DFT results

[PBE0] BaYF5 [C2/c], Eu substituting for Y, 1 in 4 (remark: doubtful): calculated max. energy gap near EF = 6.172 eV
[GGA-PBEsol] BiIn2Hg4Sr2Sb [Cm]: heat of formation = -0.40 eV/atom
[DFT-LDA] TiZrAs2TeSe [Imm2]: electronic density of states near the Fermi level (within about 0.4 eV) = 0.227 states/eV per atom
[HSE] YSeF [Pnma], point defect P(Se), substituted fraction x = 1/8: calculated max. energy gap near EF = 1.957 eV, calculated HOMO-LUMO gap = 0.603 eV, total magnetic moment per cell = 0.999 Bohr magnetons, highest spin magnetic moment among all atomic sites = 0.336 Bohr magnetons
[rVV10] In2SeS [P63mc]: GH = 14.65 GPa, Young's modulus (Voigt–Reuss–Hill average) = 37.77 GPa, C11 = 64.83 GPa, C12 = 23.25 GPa, C13 = 15.78 GPa
[TASK] VAg3S3Se [R3m] (remark: doubtful): CBM effective mass = 4.14 m0
[r²SCAN] Fe4CaSb12 [Im-3]: electronic density of states near the Fermi level (within about 0.4 eV) = 0.392 states/eV per atom, near-EF spin polarization = -80.80 %, highest spin magnetic moment among all atomic sites = 0.878 Bohr magnetons
[r²SCAN] RhNaF6(001) [Fm-3m], 12.5-Å-thick slab: highest spin magnetic moment among all atomic sites = 1.116 Bohr magnetons
[r²SCAN] TiTaNbRh [F-43m], (110) surface, 4.5 Å film: calculated bandgap = 0.00 eV
[r²SCAN] Zr2GaSb3 [P-4m2]: a = 3.928 angstrom, c lattice constant = 8.784 angstrom
[PET-OMat-S (machine-learned potential)] PdCo5 [P-3m1]: GH = 91.03 GPa, Young's modulus (Voigt–Reuss–Hill average) = 233.2 GPa, C11 = 333.9 GPa, C12 = 122.5 GPa, C13 = 86.72 GPa, C33 = 340.1 GPa
[HISS] Al4Ni2RhIr [P4/mmm]: electronic density of states near the Fermi level (within about 0.4 eV) = 0.252 states/eV per atom
[PET-OMat-S (machine-learned potential)] MnFe3PdNi [Pm], Co substituting for Pd, 1 in 6: energy of substitution = -0.02 eV
[r²SCAN] Au2Ag3 [C2/m]: average distance d_avg from Au to the 12 nearest atoms = 2.908 angstrom
[GGA-PBEsol] RhLiRbF6 [P312]: bulk modulus K = 27 GPa
[vdW-DF-C09] Hg3AsS4Br [P63mc], point defect Tl(Hg), substituted fraction x = 1/12 (remark: doubtful: it includes the strain energy of another functional's geometry): energy of substitution = 0.57 eV
[PBEsol+SOC] AuTi3H3 [Pm-3n]: electronic density of states near the Fermi level (within about 0.4 eV) = 0.547 states/eV per atom
[DFT-LDA] Ga3AlP4 [P-1], neutral Al vacancy, 32-atom cell (remark: doubtful: the moment doesn't fit the electron count, so bands are partly filled on this k-mesh): total magnetic moment per cell = 0.534 Bohr magnetons, highest spin magnetic moment among all atomic sites = 0.058 Bohr magnetons
[DFT-LDA] rock-salt CdO, point defect V(Cd)⁰, 32-atom supercell: electronic density of states near the Fermi level (within about 0.4 eV) = 0.509 states/eV per atom
[r²SCAN] Al2CaO4 [P21/m], point defect Sc(Ca), substituted fraction x = 1/4: a = 5.540 angstrom, unit-cell parameter b = 3.746 angstrom, c lattice constant = 7.033 angstrom, avg. dopant–NN distance (7 neighbors) = 2.385 angstrom, volumetric strain based on volume per atom = -1.036 %
[GGA-PBEsol] Pd2Si [P31m], point defect Co(Pd) (4-fold site), substituted fraction x = 1/18: electronic density of states near the Fermi level (within about 0.4 eV) = 0.300 states/eV per atom
[r²SCAN] Al2Ti5C3 [R-3m], point defect Sn(Al), substituted fraction x = 1/8: a = 3.072 angstrom, c lattice constant = 48.55 angstrom, avg. dopant–NN distance (12 neighbors) = 2.996 angstrom, volumetric strain based on volume per atom = 0.628 %
[GGA-PBEsol] AlFe3Ge, (10-11) slab, around 8 Å in thickness, indices relative to the ordered structure's axes, outermost Al exchanged for Zn: electronic density of states near the Fermi level (within about 0.2 eV) = 0.781 states/eV per atom, near-EF spin polarization = -32.37 %, highest spin magnetic moment among all atomic sites = 2.216 Bohr magnetons
[rev-vdW-DF2] Mg2YPd5 [I4/mmm], neutral N interstitial, 32-atom cell, from the pure elements (remark: doubtful: it includes the strain energy of another functional's geometry): formation energy E_f = 0.88 eV